DD-PBE0 on HSE06 geometries run on zinc-blende GaAs, tungsten replacing gallium (W_Ga), charge 0, spin 1/2, about D2d symmetry, nucleus: W with 4 As at 2.45 Å, part of the defect and with the most spin (remark: transition-metal guests' couplings missed their lab check; the ground state is unsure; much of the isotropic part may be the PAW potential's error; the PAW potential made test molecules' isotropic parts too large; the orbital term is left out, and may be large; the isotropic part lacks core polarization) finished: ¹⁸³W Fermi contact coupling a_iso = -55.1 MHz
DD-PBE0 on HSE06 geometries run on HfZrO4 (Pc, monoclinic), tungsten-oxygen pair (W_Hf–O_i), polar orthorhombic phase, Hf and Zr in alternate (001) planes, charge +1, spin 1/2, about C1 symmetry, nucleus: W with 7 O at 1.91 to 2.10 Å, part of the defect, 1.95 Å from the atom with the most spin (remark: transition-metal guests' couplings missed their lab check; this charge is never the stable one; the PAW potential made test molecules' isotropic parts too large; the isotropic part lacks core polarization) finished: ¹⁸³W Fermi contact coupling a_iso = -30.0 MHz
DD-PBE0 on HSE06 geometries run on ferroelectric orthorhombic HfO2, tungsten replacing hafnium (W_Hf), charge 0, spin 1, about C1 symmetry, nucleus: W with 7 O at 2.04 to 2.25 Å, part of the defect and with the most spin (remark: transition-metal guests' couplings missed their lab check; much of the isotropic part may be the PAW potential's error; the PAW potential made test molecules' isotropic parts too large; the electron may be partly the host's own; the orbital term is left out, and may be large; the isotropic part lacks core polarization) finished: ¹⁸³W Fermi contact coupling a_iso = -200 MHz